Simulation summary

Task: estimate the HISS result for low-density a-InGaZnO4 (5.24 g/cm³) with interstitial O (at a site where it rests at charge 0 as a peroxide ion, with O bonded to In at 2.15 Å, In at 2.43 Å, and O bonded to In at 2.15 Å, In at 2.23 Å) (remark: a learned potential made the glass; not checked against measurements, and a related check on crystals missed; one site in one model; includes a lasting rearrangement of the glass).
Answer: E_CBM - E(0/−2) 1.38 eV and E(0/−2) - E_VBM 2.09 eV

Task: estimate the HISS result for hydrogen interstitial (H_i) in a-In-Ga-Zn-O with In:Ga:Zn = 4:1:1 (mean over sites) (remark: a learned potential made the glass; not checked against measurements).
Answer: level depth E_C − ε(+1/-1) with charge -1 limited to the hydride form -0.73 eV

Task: estimate the DD-PBE0 result for F occupying the oxygen site in amorphous 1:4:1 In-Ga-Zn oxide (at an O site originally bonded to Ga at 1.83 Å, Ga at 1.87 Å, In at 2.25 Å) (remark: a learned potential made the glass; not checked against measurements; one site in one model).
Answer: E_CBM - E(+1/−1) -0.17 eV

Q: What does r2SCAN meta-GGA give for F on O's site in amorphous In-Ga-Zn oxide (In:Ga:Zn = 2:1:2) (at an O site originally bonded to Ga at 1.94 Å, Zn at 1.98 Å, Zn at 1.99 Å, In at 2.22 Å) (remark: a learned potential made the glass; not checked against measurements; one site in one model; in a larger cell the conduction band may take its electrons)?
A: The E_CBM - E(+1/−1) is -1.23 eV.

Task: estimate the HSE06 hybrid DFT result for oxygen vacancy in amorphous In–Ga–Zn–O (In:Ga:Zn = 1:3:6) (154-atom sample no. 4) (remark: a learned potential made the glass; not checked against measurements; the RPA puts such levels lower in energy; corrected for the glass's own relaxation).
Answer: energy separation E_C − E_T for the +2/0 transition between the lowest-energy sites of the two charge states 0.05 eV

Task: estimate the HISS result for hydrogen interstitial (H_i) in amorphous In-Ga oxide with In:Ga = 1:1 (180-atom sample no. 3) (remark: a learned potential made the glass; not checked against measurements).
Answer: E_CBM − ε(+1/-1) for the lowest-energy site at each q (hydride only at q = -1) -0.68 eV and energy separation E_C − E_T for the +1/-1 transition between the lowest-energy sites of the two charge states -0.47 eV

Task: estimate the HISS result for F occupying the oxygen site in amorphous 2:3:1 In-Ga-Zn oxide (at an O site originally bonded to Ga at 1.87 Å, Ga at 1.93 Å, In at 2.18 Å) (remark: a learned potential made the glass; not checked against measurements; one site in one model).
Answer: E_CBM - E(+1/−1) -1.05 eV

Task: estimate the rev-vdW-DF2 result for vanadium on B's site in free-standing monolayer h-BN (remark: the conduction band edge is a weakly bound state; such values missed their lab check).
Answer: donor ionization energy (+1/0) 3.62 eV and E_CBM - E(0/−1) 0.74 eV

Q: What does DD-PBE0 give for an O vacancy occupied by two H in amorphous In-Ga-Zn oxide with In:Ga:Zn = 1:3:2 (mean over sites) (remark: a learned potential made the glass; not checked against measurements)?
A: The E_CBM - E(+2/0) is 0.11 eV and the depth of the ε(+2/0) transition level below the CBM, after any downhill hop at each charge is 0.28 eV.

Task: estimate the DD-PBE0 result for (O2)_i in a-GaZnO (Ga:Zn = 1:5) (at a site beside a void where it rests at charge 0 as a triplet O2 molecule, with O bonded to Zn at 2.49 Å, and O bonded to no metal) (remark: a learned potential made the glass; not checked against measurements, and a related check on crystals missed; one site in one model).
Answer: E_CBM - E(0/−2) 0.98 eV, E_CBM - E(0/−1) 1.02 eV and E_CBM - E(−1/−2) 0.93 eV

Task: estimate the HSE06 (relaxed in HSE06) result for an interstitial O2 molecule in amorphous In-Ga-Zn oxide (In:Ga:Zn = 3:2:1) (at a site beside a void where it rests at charge 0 as a triplet O2 molecule, with O bonded to no metal, and O bonded to no metal) (remark: a learned potential made the glass; not checked against measurements, and a related check on crystals missed; one site in one model).
Answer: E_CBM - E(0/−1) -0.19 eV

Q: What does HSE06 (relaxed in HSE06) give for F on O's site in amorphous In-Zn oxide (In:Zn = 5:1) (at an O site originally bonded to In at 2.06 Å, In at 2.13 Å, In at 2.24 Å) (remark: a learned potential made the glass; not checked against measurements; one site in one model)?
A: The E_CBM - E(+1/−1) is -1.58 eV.